We ran r²SCAN shifted to the HSE06 gap + SOC on PbGa2S4 (Fddd) and found that its long-wavelength index of refraction is 2.60, its electronic part of the relative permittivity (εel) is 6.77, its index of refraction at 589 nm is 2.82, its birefringence Δn at long wavelengths is 0.080, its double refraction for 589 nm light is 0.126 and its Abbe number Vd is 8.7. When Mg6Bi2AsN (Fm-3m) is calculated with r²SCAN shifted to the HSE06 gap, the long-wavelength index of refraction is 3.93, the electronic part of the relative permittivity (εel) is 15.4, the index of refraction at 589 nm is 4.82, the absorption threshold for vertical transitions at α = 1 μm⁻¹ is 0.86 eV, the computed absorption onset relative to the band gap is 0.11 eV and the absorption threshold for vertical transitions at α = 10 μm⁻¹ is 1.71 eV. We ran r²SCAN+rVV10 shifted to the HSE06 gap on C11H12N6O3 (Cc) and found that its long-wavelength index of refraction is 1.81, its electronic part of the relative permittivity (εel) is 3.27, its index of refraction at 589 nm is 1.87, its birefringence Δn at long wavelengths is 0.494, its double refraction for 589 nm light is 0.571 and its Abbe number Vd is 18. We ran r²SCAN shifted to the HSE06 gap + SOC on PbBi6O4(PO4)4 (P-1) and found that its long-wavelength index of refraction is 2.10, its electronic part of the relative permittivity (εel) is 4.39, its index of refraction at 589 nm is 2.16, its birefringence Δn at long wavelengths is 0.054, its double refraction for 589 nm light is 0.061 and its Abbe number Vd is 24. We ran r²SCAN+U shifted to the HSE06 gap on Cs2TlMoF6 (Fm-3m) and found that its long-wavelength index of refraction is 1.67, its electronic part of the relative permittivity (εel) is 2.80, its index of refraction at 589 nm is 1.70, its Abbe number Vd is 33, its absorption threshold for vertical transitions at α = 1 μm⁻¹ is 4.20 eV and its computed absorption onset relative to the band gap is 0.31 eV. When Fe2InBr6Cl2 (P1) is calculated with r²SCAN+U+rVV10 shifted to the HSE06 gap, the long-wavelength index of refraction is 1.98, the electronic part of the relative permittivity (εel) is 3.93, the index of refraction at 589 nm is 2.15, the birefringence Δn at long wavelengths is 0.034, the double refraction for 589 nm light is 0.090 and the absorption threshold for vertical transitions at α = 1 μm⁻¹ is 1.59 eV. We ran r²SCAN+rVV10 shifted to the HSE06 gap on Ba5GeSb2 (Pnma) and found that its long-wavelength index of refraction is 3.52, its electronic part of the relative permittivity (εel) is 12.4, its index of refraction at 589 nm is 3.38, its birefringence Δn at long wavelengths is 0.201, its double refraction for 589 nm light is 0.543 and its absorption threshold for vertical transitions at α = 1 μm⁻¹ is 0.94 eV. When CsGdCdO3 (Cmcm) is calculated with r²SCAN shifted to the HSE06 gap, the long-wavelength index of refraction is 1.88, the electronic part of the relative permittivity (εel) is 3.52, the index of refraction at 589 nm is 1.92, the birefringence Δn at long wavelengths is 0.111, the double refraction for 589 nm light is 0.124 and the Abbe number Vd is 26. When Zn3Mn2O7 (Cmc21) is calculated with r²SCAN+U shifted to the HSE06 gap, the long-wavelength index of refraction is 2.55, the electronic part of the relative permittivity (εel) is 6.49, the index of refraction at 589 nm is 2.83, the birefringence Δn at long wavelengths is 0.036, the double refraction for 589 nm light is 0.099 and the absorption threshold for vertical transitions at α = 1 μm⁻¹ is 2.42 eV. When Ge2BrF4 (C2) is calculated with r²SCAN+rVV10 shifted to the HSE06 gap, the long-wavelength index of refraction is 1.78, the electronic part of the relative permittivity (εel) is 3.16, the index of refraction at 589 nm is 1.82, the birefringence Δn at long wavelengths is 0.046, the double refraction for 589 nm light is 0.054 and the Abbe number Vd is 26. We ran r²SCAN+U+rVV10 shifted to the HSE06 gap on Ni(NO3)2·4H2O (P-1) and found that its long-wavelength index of refraction is 1.61, its electronic part of the relative permittivity (εel) is 2.58, its index of refraction at 589 nm is 1.63, its birefringence Δn at long wavelengths is 0.246, its double refraction for 589 nm light is 0.264 and its Abbe number Vd is 45. When Cu3(PO4)2 (P-3m1) is calculated with r²SCAN shifted to the HSE06 gap, the long-wavelength index of refraction is 1.73, the electronic part of the relative permittivity (εel) is 2.99, the index of refraction at 589 nm is 1.78, the birefringence Δn at long wavelengths is 0.078, the double refraction for 589 nm light is 0.094 and the Abbe number Vd is 19. We ran r²SCAN shifted to the HSE06 gap on Ag3In2(PO4)3 (C2/c) and found that its long-wavelength index of refraction is 1.79, its electronic part of the relative permittivity (εel) is 3.22, its index of refraction at 589 nm is 1.82, its birefringence Δn at long wavelengths is 0.023, its double refraction for 589 nm light is 0.026 and its Abbe number Vd is 48. We ran r²SCAN+U shifted to the HSE06 gap on Cs2NiF6 (Fm-3m) and found that its long-wavelength index of refraction is 1.58, its electronic part of the relative permittivity (εel) is 2.49, its index of refraction at 589 nm is 1.61, its Abbe number Vd is 29, its absorption threshold for vertical transitions at α = 1 μm⁻¹ is 4.79 eV and its computed absorption onset relative to the band gap is 0.18 eV. We ran r²SCAN+U shifted to the HSE06 gap on Ag4Ni3Sb2O10 (C2/m) and found that its long-wavelength index of refraction is 2.12, its electronic part of the relative permittivity (εel) is 4.49, its index of refraction at 589 nm is 2.20, its birefringence Δn at long wavelengths is 0.069, its double refraction for 589 nm light is 0.084 and its absorption threshold for vertical transitions at α = 1 μm⁻¹ is 3.42 eV. When Li2MnS2 (Ibam) is calculated with r²SCAN shifted to the HSE06 gap, the long-wavelength index of refraction is 2.17, the electronic part of the relative permittivity (εel) is 4.69, the index of refraction at 589 nm is 2.26, the birefringence Δn at long wavelengths is 0.205, the double refraction for 589 nm light is 0.246 and the Abbe number Vd is 16. When Tl2RhNp3O12 (P1) is calculated with r²SCAN shifted to the HSE06 gap, the long-wavelength index of refraction is 2.46, the electronic part of the relative permittivity (εel) is 6.03, the index of refraction at 589 nm is 2.28, the birefringence Δn at long wavelengths is 0.303, the double refraction for 589 nm light is 0.627 and the absorption threshold for vertical transitions at α = 1 μm⁻¹ is 1.41 eV. We ran r²SCAN+rVV10 shifted to the HSE06 gap on RbInPaCl6 (P-31c) and found that its long-wavelength index of refraction is 1.71, its electronic part of the relative permittivity (εel) is 2.93, its index of refraction at 589 nm is 1.74, its birefringence Δn at long wavelengths is 0.036, its double refraction for 589 nm light is 0.038 and its Abbe number Vd is 33. We ran r²SCAN shifted to the HSE06 gap on cubic double perovskite Ba2YNbO6 and found that its long-wavelength index of refraction is 2.05, its electronic part of the relative permittivity (εel) is 4.21, its index of refraction at 589 nm is 2.10, its Abbe number Vd is 31, its absorption threshold for vertical transitions at α = 1 μm⁻¹ is 4.77 eV and its computed absorption onset relative to the band gap is 0.26 eV. We ran r²SCAN shifted to the HSE06 gap on CuMgZnF6 (P42nm) and found that its long-wavelength index of refraction is 1.46, its electronic part of the relative permittivity (εel) is 2.13, its index of refraction at 589 nm is 1.47, its birefringence Δn at long wavelengths is 0.003, its double refraction for 589 nm light is 0.002 and its Abbe number Vd is 84. We ran r²SCAN+rVV10 shifted to the HSE06 gap on RbSiAsS4 (P21/m) and found that its long-wavelength index of refraction is 2.26, its electronic part of the relative permittivity (εel) is 5.11, its index of refraction at 589 nm is 2.39, its birefringence Δn at long wavelengths is 0.141, its double refraction for 589 nm light is 0.186 and its Abbe number Vd is 12. When Li3Ce2NpS6 (C2/m) is calculated with r²SCAN shifted to the HSE06 gap, the long-wavelength index of refraction is 2.34, the electronic part of the relative permittivity (εel) is 5.46, the index of refraction at 589 nm is 2.56, the birefringence Δn at long wavelengths is 0.220, the double refraction for 589 nm light is 0.405 and the absorption threshold for vertical transitions at α = 1 μm⁻¹ is 2.15 eV. We ran r²SCAN+U shifted to the HSE06 gap on Bi4CoAl7O18 (P2) and found that its long-wavelength index of refraction is 2.00, its electronic part of the relative permittivity (εel) is 4.00, its index of refraction at 589 nm is 2.05, its birefringence Δn at long wavelengths is 0.026, its double refraction for 589 nm light is 0.025 and its Abbe number Vd is 29. We ran r²SCAN shifted to the HSE06 gap on NaLi2TcO4 (I-42m) and found that its long-wavelength index of refraction is 1.92, its electronic part of the relative permittivity (εel) is 3.67, its index of refraction at 589 nm is 1.98, its birefringence Δn at long wavelengths is 0.011, its double refraction for 589 nm light is 0.008 and its Abbe number Vd is 15. When TlAg(SO4)2 (C2/m) is calculated with r²SCAN shifted to the HSE06 gap, the long-wavelength index of refraction is 1.82, the electronic part of the relative permittivity (εel) is 3.30, the index of refraction at 589 nm is 1.90, the birefringence Δn at long wavelengths is 0.093, the double refraction for 589 nm light is 0.160 and the absorption threshold for vertical transitions at α = 1 μm⁻¹ is 2.80 eV. We ran r²SCAN shifted to the HSE06 gap on MgZr(PO4)2·4H2O (P-1) and found that its long-wavelength index of refraction is 1.60, its electronic part of the relative permittivity (εel) is 2.57, its index of refraction at 589 nm is 1.62, its birefringence Δn at long wavelengths is 0.027, its double refraction for 589 nm light is 0.029 and its Abbe number Vd is 57. In the lab, MgZr(PO4)2(H2O)4 (phase not stated) shows a refractive index of 1.597 (at 589 nm, least principal value). We ran r²SCAN+rVV10 shifted to the HSE06 gap on FrGa3Cl8 (C2/m) and found that its long-wavelength index of refraction is 1.72, its electronic part of the relative permittivity (εel) is 2.97, its index of refraction at 589 nm is 1.75, its birefringence Δn at long wavelengths is 0.033, its double refraction for 589 nm light is 0.036 and its Abbe number Vd is 32. When Fr2NaAs (P63/mmc) is calculated with r²SCAN shifted to the HSE06 gap + SOC, the long-wavelength index of refraction is 2.90, the electronic part of the relative permittivity (εel) is 8.43, the index of refraction at 589 nm is 2.83, the birefringence Δn at long wavelengths is 0.152, the double refraction for 589 nm light is 0.557 and the absorption threshold for vertical transitions at α = 1 μm⁻¹ is 0.58 eV. When CsCuZn2Cl6 (C2/c) is calculated with r²SCAN+rVV10 shifted to the HSE06 gap, the long-wavelength index of refraction is 1.67, the electronic part of the relative permittivity (εel) is 2.79, the index of refraction at 589 nm is 1.69, the birefringence Δn at long wavelengths is 0.022, the double refraction for 589 nm light is 0.023 and the Abbe number Vd is 39. We ran r²SCAN+rVV10 shifted to the HSE06 gap on C22H16CoN14S2 (P-1) and found that its long-wavelength index of refraction is 1.79, its electronic part of the relative permittivity (εel) is 3.20, its index of refraction at 589 nm is 1.82, its birefringence Δn at long wavelengths is 0.295, its double refraction for 589 nm light is 0.319 and its Abbe number Vd is 32. We ran r²SCAN+rVV10 shifted to the HSE06 gap on C12H22ClNO4 (P21) and found that its long-wavelength index of refraction is 1.60, its electronic part of the relative permittivity (εel) is 2.56, its index of refraction at 589 nm is 1.61, its birefringence Δn at long wavelengths is 0.033, its double refraction for 589 nm light is 0.035 and its Abbe number Vd is 69. When SrLa5F17 (P1) is calculated with r²SCAN shifted to the HSE06 gap, the long-wavelength index of refraction is 1.58, the electronic part of the relative permittivity (εel) is 2.49, the index of refraction at 589 nm is 1.59, the birefringence Δn at long wavelengths is 0.008, the double refraction for 589 nm light is 0.008 and the Abbe number Vd is 93.